{"compound": "amorphous Si3N4 substrate covered with NH2 at 4.3 per nm² and NH at 4.3 per nm²", "system": "etch step (*N)2SiF2 + HF(g) → (*N)SiF3 + *NH (HF breaking the Si-N back bond; once the site has reacted with 1 HF), attack on the 1.72 Å bond of the Si with pre-reaction bonds to F (1.59, 1.60 Å) and N (1.72, 1.73 Å), in a cell of 1.16 nm²", "method": "HSE06-D3(BJ)//r2SCAN+rVV10", "remark": "one patch of a glass that a learned potential made; one site of one small amorphous model; the surface is metastable, as it has a lower form", "calculated band gap of the thin slab before the reaction step, including surface states [eV]": 4.62, "pre-reaction highest occupied energy level of the slab with respect to vacuum [eV]": -5.64, "position of the slab's lowest empty level prior to reaction, with the vacuum level set to zero [eV]": -1.02, "calculated energy gap E_g of the thin slab with its surface states at the transition state [eV]": 4.80}
{"compound": "hydroxylated β-Ga2O3(010), with 5.8 terminal OH and 5.8 bridging OH per nm²", "system": "reaction O-H* + SiH3(NiPr2) → O-SiH3* + HNiPr2 (first ligand exchange), 1.37 nm² cell", "method": "HSE06-D3(BJ)//r2SCAN+rVV10", "calculated thin-slab band gap including surface states before the reaction [eV]": 4.62, "vacuum-aligned highest occupied eigenvalue of the initial slab [eV]": -7.79, "slab ε_LUMO referenced to the vacuum level (before reaction) [eV]": -3.17}
{"compound": "α-cristobalite SiO2(101) with 4.9 single silanols per nm²", "system": "etch step (*NH)SiF2(CH3) + HF(g) → *NH2 + SiF3(CH3)(g) (HF breaking the last Si-N back bond), 1.63 nm² cell", "method": "HSE06-D3(BJ)//r2SCAN+rVV10", "calculated band gap of the thin slab before the reaction step, including surface states [eV]": 6.91, "pre-reaction highest occupied energy level of the slab with respect to vacuum [eV]": -8.00, "position of the slab's lowest empty level prior to reaction, with the vacuum level set to zero [eV]": -1.09, "calculated post-step slab gap (thin slab, incl. surface states, free of gaseous products) [eV]": 6.21, "highest occupied energy level of the slab relative to vacuum after the reaction step and removal of any gaseous product [eV]": -7.47, "lowest unoccupied orbital energy ε_LUMO of the slab relative to E_vac (post-step, any volatile product removed) [eV]": -1.26}
{"compound": "Si(001)-(2×1):H at −3.0% in-plane strain", "system": "neutral S atom on Si's site, simulation cell of area 2.22 nm²", "method": "HSE06-D3(BJ)//r2SCAN+rVV10", "remark": "a carrier lies partly on the slab's underside; a state is metallic, and so sensitive to the k-mesh; its electronic state is in doubt; its k-points omit Γ, so the gap may be too wide", "calculated gap of the thin slab with its surface states (with S in the top atomic layer, without that site's H) [eV]": 0.06}
{"compound": "germanium (100) surface in the 2×1 reconstruction with one hydrogen atom at each end of every dimer", "system": "etch step (*Ge)2(*GeH)GeI + HI(g) → (*Ge)2GeI2 + *GeH2 (HI breaking the Ge-Ge dimer bond), in-plane cell area of 1.28 nm²", "method": "HSE06-D3(BJ)//r2SCAN+rVV10", "remark": "its k-points omit Γ, so the gap may be too wide", "calculated band gap of the thin slab before the reaction step, including surface states [eV]": 1.75, "pre-reaction highest occupied energy level of the slab with respect to vacuum [eV]": -5.39, "position of the slab's lowest empty level prior to reaction, with the vacuum level set to zero [eV]": -3.64, "calculated post-step slab gap (thin slab, incl. surface states, free of gaseous products) [eV]": 1.85, "highest occupied energy level of the slab relative to vacuum after the reaction step and removal of any gaseous product [eV]": -5.37, "lowest unoccupied orbital energy ε_LUMO of the slab relative to E_vac (post-step, any volatile product removed) [eV]": -3.52}
{"compound": "H-terminated Si(110) (one H per surface Si atom)", "system": "etch step (*Si)(*SiH)2SiH → the surface without it + SiH2(g) (SiH2 leaving, with its neighbour's H), in-plane cell area of 1.25 nm²", "method": "HSE06-D3(BJ)//r2SCAN+rVV10", "remark": "for the first to leave a perfect terrace; its k-points omit Γ, so the gap may be too wide", "calculated post-step slab gap (thin slab, incl. surface states, free of gaseous products) [eV]": 1.63, "highest occupied energy level of the slab relative to vacuum after the reaction step and removal of any gaseous product [eV]": -5.54, "lowest unoccupied orbital energy ε_LUMO of the slab relative to E_vac (post-step, any volatile product removed) [eV]": -3.90}
{"compound": "hydroxylated wz-ZnO(0001) at a bridging-OH density of 5.6 nm⁻²", "system": "reaction O-H* + InCl3 → O-InCl2* + HCl (first ligand exchange), simulation cell of area 1.08 nm²", "method": "HSE06-D3(BJ)//r2SCAN+rVV10", "remark": "the polar slab has an unscreened field", "calculated thin-slab band gap including surface states before the reaction [eV]": 2.82, "vacuum-aligned highest occupied eigenvalue of the initial slab [eV]": -4.97, "slab ε_LUMO referenced to the vacuum level (before reaction) [eV]": -2.15, "calculated gap between the highest occupied and lowest unoccupied levels of the reacted thin slab (surface states included, any gaseous product removed) [eV]": 2.87, "highest occupied level of the slab relative to the vacuum level after the reaction and removal of any gaseous product [eV]": -6.67, "lowest unoccupied orbital energy of the slab on the vacuum scale after the step, once any gaseous product has left [eV]": -3.80}
{"compound": "SiC (4H polytype, (0001) surface, each top Si singly H-terminated)", "system": "etch step (*C)3Si• + XeF2(g) → (*C)3SiF + XeF(g) (the dangling bond taking F from XeF2), in-plane cell area of 0.98 nm²", "method": "HSE06-D3(BJ)//r2SCAN+rVV10", "remark": "on the hexagonally stacked one of this polytype's two terraces", "calculated band gap of the thin slab before the reaction step, including surface states [eV]": 2.21, "pre-reaction highest occupied energy level of the slab with respect to vacuum [eV]": -5.63, "position of the slab's lowest empty level prior to reaction, with the vacuum level set to zero [eV]": -3.42, "calculated post-step slab gap (thin slab, incl. surface states, free of gaseous products) [eV]": 3.42, "highest occupied energy level of the slab relative to vacuum after the reaction step and removal of any gaseous product [eV]": -6.71, "lowest unoccupied orbital energy ε_LUMO of the slab relative to E_vac (post-step, any volatile product removed) [eV]": -3.29}
{"compound": "amorphous Al2O3 with 7.2 F per nm²", "system": "etch step *AlF + *O + HF(g) + H2O(g) → *AlF-F + *O-H + H2O(g) (HF splitting its H-F bond over AlF and O, with H2O as the proton's relay), at a site with one Al that starts bonded to F at 1.78, O at 1.80, O at 1.88, O at 1.88 and O at 1.88 Å, 1.11 nm² cell", "method": "HSE06-D3(BJ)//r2SCAN+rVV10", "remark": "a surface atom is also pulled from its site; one patch of a glass that a learned potential made; one site of one small amorphous model; the surface is metastable, as it has a lower form", "calculated post-step slab gap (thin slab, incl. surface states, free of gaseous products) [eV]": 5.67, "highest occupied energy level of the slab relative to vacuum after the reaction step and removal of any gaseous product [eV]": -9.67, "lowest unoccupied orbital energy ε_LUMO of the slab relative to E_vac (post-step, any volatile product removed) [eV]": -3.99}
{"compound": "hydroxylated monoclinic HfO2(-111), with 2.3 terminal OH and 2.3 bridging OH per nm²", "system": "reaction O-H* + GeBr4 → O-GeBr3* + HBr (first ligand exchange), 1.31 nm² cell", "method": "HSE06-D3(BJ)//r2SCAN+rVV10", "remark": "other bonds change too", "calculated gap between the highest occupied and lowest unoccupied levels of the reacted thin slab (surface states included, any gaseous product removed) [eV]": 4.68, "highest occupied level of the slab relative to the vacuum level after the reaction and removal of any gaseous product [eV]": -7.82, "lowest unoccupied orbital energy of the slab on the vacuum scale after the step, once any gaseous product has left [eV]": -3.14}
{"compound": "H-terminated Si0.5Ge0.5(100)-(2×1) with one H per dimer atom", "system": "etch step (*Ge)2(*SiH)Ge• + SF6(g) → (*Ge)2(*SiH)GeF + SF5(g) (the dangling bond taking F from SF6), in-plane cell area of 1.22 nm²", "method": "r2SCAN+rVV10", "remark": "its k-points omit Γ, so the gap may be too wide; one random arrangement of the alloy", "calculated band gap of the thin slab before the reaction step, including surface states [eV]": 0.89, "calculated energy gap E_g of the thin slab with its surface states at the transition state [eV]": 0.69, "calculated post-step slab gap (thin slab, incl. surface states, free of gaseous products) [eV]": 1.65}
{"compound": "bare (001) surface of monoclinic ZrO2", "system": "etch step Cl2(g) → Cl (on 1 O and 2 Zr) + Cl (on 1 Zr) (Cl2 breaking its Cl-Cl bond), in-plane cell area of 1.07 nm²", "method": "HSE06-D3(BJ)//r2SCAN+rVV10", "remark": "the surface is metastable, as it has a lower form", "calculated band gap of the thin slab before the reaction step, including surface states [eV]": 5.05, "pre-reaction highest occupied energy level of the slab with respect to vacuum [eV]": -8.05, "position of the slab's lowest empty level prior to reaction, with the vacuum level set to zero [eV]": -3.00}
{"compound": "bare AlN(10-10)", "system": "etch step (*F)(*NH)AlF2 → the surface without it + AlF3(g) (AlF3 leaving; once the site has reacted with 3 HF), 0.93 nm² cell", "method": "HSE06-D3(BJ)//r2SCAN+rVV10", "remark": "the initial surface has a lower form", "calculated band gap of the thin slab before the reaction step, including surface states [eV]": 3.74, "pre-reaction highest occupied energy level of the slab with respect to vacuum [eV]": -7.12, "position of the slab's lowest empty level prior to reaction, with the vacuum level set to zero [eV]": -3.38}
{"compound": "bare (11-20) face of AlN", "system": "neutral Mg atom on Al's site, simulation cell of area 1.07 nm²", "method": "HSE06-D3(BJ)//r2SCAN+rVV10", "remark": "its electronic state is in doubt; its k-points omit Γ, so the gap may be too wide", "calculated gap of the thin slab with its surface states (with Mg in the fourth atomic layer) [eV]": 0.54, "highest occupied level of the slab (with Mg in the fourth atomic layer, relative to vacuum) [eV]": -5.83, "lowest unoccupied level of the slab (with Mg in the fourth atomic layer, relative to vacuum) [eV]": -5.29, "calculated gap of the thin slab with its surface states (with Mg in the fifth atomic layer) [eV]": 0.36, "highest occupied level of the slab (with Mg in the fifth atomic layer, relative to vacuum) [eV]": -6.58, "lowest unoccupied level of the slab (with Mg in the fifth atomic layer, relative to vacuum) [eV]": -6.21}